Calculated properties

At the PBEsol on HSE06 geometries level, a C vacancy (charge +1; spin moment 1 μB; 2.2 Å into the 4H-SiC from the interface; nearest its centre are O at 0.3 Å, Si at 1.9 Å and Si at 1.9 Å) in a stack of SiO2 film on (11-20)-oriented 4H-SiC (remark: atoms' shifts narrowly missed their lab check; one small model of the interface; atoms move off their sites) shows an initial-state C 1s binding-energy shift caused by the defect (one atom 3.2 Å from the defect's centre) of 0.45 eV.